Computed values

Calculations on an O atom (bonded to C, and to Al of the surface) of intact adsorbed HCOOH on clean α-Al2O3(0001) (surface concentration Γ = 0.73 nm⁻²) with HSE06 ΔSCF on r²SCAN+rVV10 geometries (remark: at best metastable, as a reacted form is lower; less sure, as electrons probably drifted into a level that the hole pulls down) yield an O 1s core ionization energy (relative to the vacuum level of the surface with no adsorbate, calibrated using one experimental peak) of 539.66 eV and a XPS chemical shift of O 1s from the substrate component of 4.42 eV.

With RPBE//r²SCAN+rVV10, we obtain for the reaction HfCl4 → HfCl3* + Cl* (dissociative adsorption) on bare Si(100), with buckled dimers (p(2×2)) (1.18 nm² cell) (remark: not checked against measurements) an energy of the product relative to the separated reactants of -0.63 eV and an energy of the product at the best site found, relative to the separated reactants of -0.49 eV.

With RPBE + a wind-force scattering model, we obtain for the exchange of a solute Mg atom with a neighboring Ta vacancy in tantalum (Ta) (space group Im-3m) (migration path of 2.86 Å, initial-to-final site vector (0.5, 0.5, 0.5) in crystal coordinates) (remark: the same calculation in r2SCAN missed its lab check; its sign is often wrong in transition metals) a wind effective valence times resistivity, K, with the current parallel to the atomic jump (negative sign for a wind force along the electron flow) of 52 μΩ·cm.

Calculations on polar orthorhombic (Pca21) ZrO2 with Sr on 6.25% of the cation sites and compensating vacancies on 3.12% of the O sites ((111) film at 0% biaxial strain, one quasi-random Zr30Sr2O62 cell, single domain, axis 1 the long one and 3 along the polarization as counted from fluorite) with r2SCAN (remark: not checked against measurements) yield a C44 of 80 GPa, a C55 of 67 GPa and a C66 of 93 GPa.

Calculations on the dissociation of C2H3Cl⁺ into CHCl⁺ and CH2 in the gas phase (parent molecule: chloroethylene) with ωB97M-V//ωB97X-D3(BJ) (remark: not checked against measurements) yield a dissociation energy D_0 of 6.42 eV.

Calculations on an O atom (bonded to 4 Al at 1.81 to 2.03 Å; 3.6 Å into the amorphous Al2O3 from the interface) in a stack of amorphous Al2O3 on SnO(001) with PBEsol ΔSCF on HSE06+D3(BJ) geometries (remark: atoms' shifts narrowly missed their lab check; one small model of the interface; includes this model's interface dipole) yield a core-level shift (CLS) of O 1s from its mean binding energy at interior sites of the SnO of 2.23 eV, an initial-state O 1s CLS (vs. SnO interior average) of 0.43 eV and an O 1s final-state shift vs. the mean BE inside the SnO layer of 1.80 eV.

With ωB97M-V//r²SCAN+rVV10, we obtain for the reaction O-H* + HfCp(NMe2)3 → O-Hf(C5H5)(NMe2)2* + HNMe2 (HfCp(NMe2)3 = (cyclopentadienyl)tris(dimethylamido)hafnium) at a full inhibitor layer of 1,2,4-triazole (bound by triazole + OH* → C2H2N3* + H2O; 3.4 per nm²) on a-SiO2 (4.1 OH/nm²) (cell footprint 1.45 nm²) (remark: not checked against measurements; a spectator ligand has slipped on or left its metal; one patch of a glass that a learned potential made; the slab has a lower form) a reaction energy with the products still adsorbed, referenced to the separated reactants of -0.01 eV.

With rev-vdW-DF2, we obtain for the bond scission of adsorbed CH3CH that gives CH3* and CH* on the Si-terminated (111) surface of NiSi2 (remark: not checked against measurements) a reaction energy with each species adsorbed separately of -0.05 eV.

With rev-vdW-DF2, we obtain for (CH3)3CNH2(ads) → (CH3)3CNH(ads) + H(ads) on Si-terminated Mo3Si(110) a TS N···H distance (bond cleavage) of 1.54 angstrom, a transition-state imaginary-mode wavenumber with immobile slab atoms, sign dropped of 1318 cm-1, a net Bader charge on the adsorbate in the activated complex of -0.57 e and a ZPE difference between transition state and initial state of -0.27 eV.

With scalar-relativistic r²SCAN, we obtain for an isolated system of one neutral phosphorus atom and one neutral lanthanum atom (lowest-energy electronic state found) an energy of the highest occupied orbital at an internuclear distance of 2 Å of -3.22 eV and an energy of the highest occupied orbital at an internuclear distance of 2.2 Å of -3.51 eV.

With r2SCAN, we obtain for a Zn atom (bonded to 3 O; to 4 O without the defect; 2.52 Å from the defect) at an O vacancy (charge +2; the missing O was bonded to 1 Ga and 2 Zn; nearest metals Zn at 2.4 Å, Zn at 2.5 Å, Ga at 3.0 Å, Zn at 3.6 Å and Zn at 3.6 Å) in amorphous InGaZnO_x (In/Ga/Zn molar ratio 1/1/2) (remark: such values missed their lab check; a learned potential made the glass) a zinc-67 quadrupolar coupling C_Q of 47.8 MHz and a quadrupolar asymmetry parameter ηQ of 0.63.

With transition-state theory on rev-vdW-DF2//r²SCAN+rVV10, we obtain for the reaction Si2H6(g) → Si2H5* + H* (dissociative adsorption; Si2H5 goes to the Ge atom and H to the Si atom) at the two atoms of one dimer (bare Si and bare Ge) on H/Si(001)-(2×1), H-covered everywhere but the reaction site (cell cross-section 2.36 nm² parallel to the surface) (remark: r2SCAN+rVV10 missed its lab check on barriers) a log10(k/s⁻¹) from the adsorbed state at 800 °C of 11.0 and a log10(k/s⁻¹) from the adsorbed state at 1000 °C of 11.2.